crystal  system  theory  remark  through-thickness polarization induced by a 1 MV/cm field (polarity with the stronger response) [μC/cm²]  dielectric energy storage density under 1 MV/cm perpendicular to the film for the softer field sign [J/cm³]
perovskite SrTiO3  (111) film at -1% biaxial strain, space group P1, pseudocubic axes a ≤ b ≤ c, single domain at 0 K and fixed strain  PBEsol  the same calculation in r2SCAN+rVV10 missed its lab check; functionals disagree on whether it's polar; the soft mode is very sensitive to the pseudopotentials; seems to include a switch that may be irreversible; the cell is polar, so this may be a frozen ferroelectric's response; its symmetry isn't settled; r2SCAN+rVV10 missed a lab check of how strain shifts anatase's soft mode; omits the quantum motion that keeps real SrTiO3 non-polar  32.28  6.05
rutile-structured TiO2 with 2 aluminum substituted for titanium and 1 missing oxygen atom per 16 formula units  lowest arrangement found, (101) film at -2% biaxial strain, space group P1, the ideal rutile cell's axes, single domain at 0 K and fixed strain  LDA  the same calculation in r2SCAN+rVV10 missed its lab check; the rutile cell can't hold a distortion that may lower it; for one orientation of the dopants; the cell is polar, so this may be a frozen ferroelectric's response; r2SCAN+rVV10 missed a lab check of how strain shifts anatase's soft mode; undoped rutile TiO2 comes out much too soft  14.34  6.36
perovskite PbTiO3  (001) film at -1% biaxial strain, space group P4mm, pseudocubic axes a ≤ b, single domain at 0 K and fixed strain  r²SCAN+rVV10 with PBEsol's Born charges and ε∞  this method missed its lab check; functionals give different space groups; the cell is polar, so this may be a frozen ferroelectric's response; r2SCAN+rVV10 missed a lab check of how strain shifts anatase's soft mode  2.63  1.33
Zr-substituted perovskite SrTiO3 (1 Zr on Ti sites per 4 formula units)  (001) film at +1% biaxial strain, space group P1, pseudocubic axes a ≤ b, single domain at 0 K and fixed strain  PBEsol  the same calculation in r2SCAN+rVV10 missed its lab check; for one orientation of the dopants; the cell is polar, so this may be a frozen ferroelectric's response; r2SCAN+rVV10 missed a lab check of how strain shifts anatase's soft mode; omits the quantum motion that keeps real SrTiO3 non-polar  5.78  3.21
rutile-structured TiO2 with Ti-site Ge substitution (1 in 8 f.u.)  (101) film clamped to the lattice of MoO2, space group P1, the ideal rutile cell's axes, single domain at 0 K and fixed strain  PBEsol  the same calculation in r2SCAN+rVV10 missed its lab check; the cell is polar, so this may be a frozen ferroelectric's response; r2SCAN+rVV10 missed a lab check of how strain shifts anatase's soft mode; undoped rutile TiO2 comes out much too soft  8.24  4.10
perovskite (SrTiO3)_4 containing 1 Sr-site La and 1 Ti-site Al  lowest arrangement found, (001) film clamped to the lattice of LaNiO3, space group P2, pseudocubic axes a ≤ b, single domain at 0 K and fixed strain  PBEsol  the same calculation in r2SCAN+rVV10 missed its lab check; for one orientation of the dopants; r2SCAN+rVV10 missed a lab check of how strain shifts anatase's soft mode; omits the quantum motion that keeps real SrTiO3 non-polar  7.08  3.44
rutile-structured TiO2 with 2 yttrium substituted for titanium and 1 missing oxygen atom per 8 formula units  lowest arrangement found, (101) film clamped to the lattice of RuO2, space group P1, the ideal rutile cell's axes, single domain at 0 K and fixed strain  LDA  the same calculation in r2SCAN+rVV10 missed its lab check; the rutile cell is partly reconstructed; the cell is polar, so this may be a frozen ferroelectric's response; r2SCAN+rVV10 missed a lab check of how strain shifts anatase's soft mode; undoped rutile TiO2 comes out much too soft  3.86  1.94
Ba-substituted perovskite SrTiO3 (3 Ba on Sr sites per 4 formula units)  lowest arrangement found, (001) film clamped to the lattice of SrRuO3, space group P4mm, pseudocubic axes a ≤ b, single domain at 0 K and fixed strain  LDA  the same calculation in r2SCAN+rVV10 missed its lab check; for one orientation of the dopants; the cell is polar, so this may be a frozen ferroelectric's response; r2SCAN+rVV10 missed a lab check of how strain shifts anatase's soft mode; omits the quantum motion that keeps real SrTiO3 non-polar  3.46  1.76
rutile-structured TiO2 with 2 aluminum substituted for titanium and 1 missing oxygen atom per 8 formula units  lowest arrangement found, (101) film clamped to the lattice of MoO2, space group P1, the ideal rutile cell's axes, single domain at 0 K and fixed strain  r²SCAN+rVV10 with PBEsol's Born charges and ε∞  this method missed its lab check; the cell is polar, so this may be a frozen ferroelectric's response; r2SCAN+rVV10 missed a lab check of how strain shifts anatase's soft mode; undoped rutile TiO2 comes out much too soft  5.82  2.89
rutile-structured TiO2 with 2 yttrium substituted for titanium and 1 missing oxygen atom per 8 formula units  lowest arrangement found, (101) film clamped to the lattice of MoO2, space group P1, the ideal rutile cell's axes, single domain at 0 K and fixed strain  r²SCAN+rVV10 with PBEsol's Born charges and ε∞  this method missed its lab check; r2SCAN+rVV10 missed a lab check of how strain shifts anatase's soft mode; undoped rutile TiO2 comes out much too soft  3.46  1.74
Ba-substituted perovskite SrTiO3 (3 Ba on Sr sites per 4 formula units)  lowest arrangement found, (001) film clamped to the lattice of LaNiO3, space group P4mm, pseudocubic axes a ≤ b, single domain at 0 K and fixed strain  r²SCAN+rVV10 with PBEsol's Born charges and ε∞  this method missed its lab check; for one orientation of the dopants; the cell is polar, so this may be a frozen ferroelectric's response; r2SCAN+rVV10 missed a lab check of how strain shifts anatase's soft mode; omits the quantum motion that keeps real SrTiO3 non-polar  1.48  0.74
BaTiO3 (perovskite)  (111) film at 0% biaxial strain, space group R3m, pseudocubic axes a ≤ b ≤ c, single domain at 0 K and fixed strain  LDA  the same calculation in r2SCAN+rVV10 missed its lab check; functionals give different space groups; seems to include a switch that may be irreversible; the cell is polar, so this may be a frozen ferroelectric's response; r2SCAN+rVV10 missed a lab check of how strain shifts anatase's soft mode  24.11  2.73